{"formula": "gas-phase reaction BiMe2(iBu) → BiMe2 + iBu", "xc": "a collision-limit estimate on PBE0-D3(BJ)", "remark": "not checked against measurements", "common logarithm of an upper bound on the high-pressure-limit rate constant in s⁻¹ at 200 °C": -2.3, "common logarithm of an upper bound on the high-pressure-limit rate constant in s⁻¹ at 300 °C": 1.6, "common logarithm of an upper bound on the high-pressure-limit rate constant in s⁻¹ at 400 °C": 4.3}